First-principles data

α-cristobalite SiO2(101) with a single-silanol density of 4.9 nm⁻², band of the Si-O stretch of O bonded to Mg and Si (the higher in wavenumber of 2 such; one mode per cell) at the reacting site before the step Mg-O-H* + Hf(NMe2)4 → Mg-O-Hf(NMe2)3* + HNMe2 (earlier: MgCp2 binds at O-H and loses Cp as CpH, then H2O replaces the grafted group's Cp with OH, releasing CpH), lateral cell size 1.6 nm² by rev-vdW-DF2 (remark: such values missed their lab check in r2SCAN+rVV10; other bonds also changed, which the equation doesn't show) -> harmonic frequency 1071 1/cm
β-Si3N4(0001) with 6.0 NH2 and 6.0 NH per nm², band of the twist of NH2 bonded to Ru and Si (mixed with the rock of CH3 bonded to C; 2 modes per cell) at the reacting site after the step Ru(dmbd)(CO)3 → Ru(dmbd)(CO)2* + CO (dmbd = 2,3-dimethylbutadiene), 1.5 nm² cell by r2SCAN+rVV10 (remark: such values missed their lab check in r2SCAN+rVV10; the product may have lower forms) -> intensity-weighted harmonic frequency ΣI_iω_i/ΣI_i 1019 1/cm, harmonic frequency with H replaced by D 804 1/cm
a-InGaZnO4 with 6.9 surface OH sites per nm², band of the Ga-O stretch of OH bonded to Ga (the higher in wavenumber of 2 such; one mode per cell) at the reacting site before the step O-H* + Si(OEt)4 → O-Si(OEt)3* + EtOH, lateral cell size 1.2 nm² by rev-vdW-DF2 (remark: such values missed their lab check in r2SCAN+rVV10; one small patch, and a learned potential made the glass) -> harmonic frequency 641 1/cm
hydroxylated m-HfO2(-111) with 2.3 terminal and 2.3 bridging OH groups per nm², gain peak (mostly the O-H stretch of hydrogen-bonded OH bonded to two Hf; the higher in wavenumber of 2 such) in the infrared difference spectrum (after less before, reacting groups only, field normal to the surface, 20 cm-1 line width) of the step O-H* + SiCl4 → O-SiCl3* + HCl, lateral cell size 1.3 nm² by r2SCAN+rVV10 (remark: such values missed their lab check in r2SCAN+rVV10; the product may have lower forms) -> harmonic frequency 3433 1/cm
2H-Se2W, vacancy–N complex (V_Se–N_Se), 2H polytype, at the measured lattice, charge 0, C1 but nearly C3v symmetry, local vibrational mode: the highest of 3, mainly a stretch of W-N by RPBE -> harmonic vibrational frequency 679 1/cm
(2×1)-reconstructed Si(001) with all other surface sites left bare, band of the Si-H stretch of SiH bonded to Ge and two Si (one mode per cell) at the reacting site after the step SiH2* → SiH* + H* (bridging neighbouring atoms of two dimers in one row (Ge and Ge)), lateral cell size 2.4 nm² by PBEsol (remark: the product may have lower forms) -> harmonic frequency 2092 1/cm
bare silver (111) substrate, band of the antisymmetric C-H stretch of CH3 bonded to Si (6 modes per cell) at the reacting site after the step SiMe3(NMe2) → SiMe3* + NMe2*, lateral cell size 1.2 nm² by rev-vdW-DF2 (remark: such values missed their lab check in r2SCAN+rVV10; the product may have lower forms) -> intensity-weighted harmonic frequency ΣI_iω_i/ΣI_i 2984 1/cm
bare iridium (111) substrate, band of the skeletal bend at CH bonded to two C and Ir (the 2nd highest in wavenumber of 3 such; 2 modes per cell) at the reacting site before the step C5H5* + H* → CpH (earlier: CpH dissociates at a bond to H), lateral cell size 1.0 nm² by r2SCAN+rVV10 (remark: such values missed their lab check in r2SCAN+rVV10) -> intensity-weighted harmonic frequency ΣI_iω_i/ΣI_i 626 1/cm, harmonic frequency with H replaced by D 541 1/cm
cuprite (Cu2O), H–Cl complex (H_i–Cl_O), charge 0, C1 symmetry, local vibrational mode: the 3rd highest of 3 by PBEsol at r2SCAN's lattice (remark: the structure may be metastable in r2SCAN; may depend on the cell's size and k-points) -> harmonic vibrational frequency 979 1/cm
GaN(10-10), with one NH2 on each top Ga and one H on each top N, band of the rock of NH2 bonded to Ga (4 modes per cell) at the reacting site before the step N-H* + HfCl4 → N-HfCl3* + HCl, 1.0 nm² cell by rev-vdW-DF2 -> intensity-weighted harmonic frequency ΣI_iω_i/ΣI_i 843 1/cm
zinc-blende CdTe (space group F-43m), interstitial H next to interstitial H, charge 0, D2d symmetry, local vibrational mode: the 5th highest of 5, a hindered rotation of H2, far from harmonic, degenerate by r2SCAN -> harmonic vibrational frequency 169 1/cm
bare rhodium (111) substrate, band of the rock of CH3 bonded to three Rh (2 modes per cell) at the reacting site after the step InMe3 → InMe2* + Me*, lateral cell size 1.0 nm² by r2SCAN+rVV10 (remark: such values missed their lab check in r2SCAN+rVV10; the product may have lower forms) -> intensity-weighted harmonic frequency ΣI_iω_i/ΣI_i 462 1/cm, harmonic frequency with H replaced by D 344 1/cm
bare molybdenum (110) substrate, band of the antisymmetric Mo-N stretch of NH bonded to three Mo (the lower in wavenumber of 2 such; one mode per cell) at the reacting site after the step NH2* → NH* + H* (earlier: NH2 is adsorbed alone), lateral cell size 1.1 nm² by r2SCAN+rVV10 (remark: such values missed their lab check in r2SCAN+rVV10; the product may have lower forms) -> harmonic frequency 314 1/cm, harmonic frequency with H replaced by D 302 1/cm
baddeleyite (O2Zr), N–N complex (N_O–N_O), charge +1, at a 3-fold site of O, C1 symmetry, local vibrational mode: the only one, mainly a stretch of N-N by HSE06 at r2SCAN's lattice (remark: its lab check passed, but had no case like this) -> harmonic vibrational frequency 1194 1/cm
4H-CSi, Ga–B complex (Ga_Si–B_Si), 4H polytype, charge -1, C1 symmetry, local vibrational mode: the 3rd highest of 3, in a phonon gap by r2SCAN (remark: its lab check passed, but had no case like this) -> harmonic vibrational frequency 656 1/cm, ω_harm (96-site cell, 1 k-point) 656 1/cm, harmonic wavenumber ν̃ after ¹¹B → ¹⁰B isotope substitution of the defect boron atom 660 1/cm, harmonic LVM frequency ω with ¹³C instead of ¹²C at one C neighbor 1.68 Å from the defect B atom 648 1/cm
HfO4Zr (space group Pc), Ga–C complex (Ga_Hf–C_O), polar orthorhombic phase, Hf and Zr in alternate (001) planes, charge +1, at a 4-fold site of O, C1 symmetry, local vibrational mode: the highest of 2 by r2SCAN (remark: its lab check passed, but had no case like this) -> harmonic vibrational frequency 939 1/cm, harmonic frequency with ¹³C substituted for ¹²C at the defect C atom 914 1/cm, harmonic frequency ω with an O atom 1.45 Å away from the defect's C labeled as ¹⁸O instead of ¹⁶O 929 1/cm